Computed values

triclinic HfZrSe6 (P-1) | HSE06+D3 | ρ_calc: 6.438 g/cc | mean nearest-neighbour distance: 2.519 angstrom | lattice constant a: 6.549 angstrom | unit-cell parameter b: 6.550 angstrom | lattice constant c: 10.33 angstrom | average bond length from Hf to its 8 closest atoms: 2.746 angstrom
Rb2Cu2Mn2TeS3 (C2) | HSE (remark: not the ground state) | ρ_calc: 4.278 g/cc | mean nearest-neighbour distance: 2.679 angstrom | lattice constant a: 5.830 angstrom | unit-cell parameter b: 14.39 angstrom | lattice constant c: 5.843 angstrom | angle between the a and c axes of the conventional cell: 90.69 °
triclinic K2NaPb2Cl8 (P-1) | r²SCAN | ρ_calc: 2.821 g/cc | mean nearest-neighbour distance: 2.797 angstrom | lattice constant a: 8.468 angstrom | unit-cell parameter b: 8.528 angstrom | average bond length from K to its 6 closest atoms: 3.121 angstrom | average bond length from Na to its 6 closest atoms: 2.869 angstrom
tetragonal BaPtAuAsSb (P4/nmm) | r²SCAN | ρ_calc: 10.18 g/cc | mean nearest-neighbour distance: 2.786 angstrom | lattice constant a: 4.757 angstrom | lattice constant c: 10.47 angstrom | average bond length from As to its 5 closest atoms: 2.719 angstrom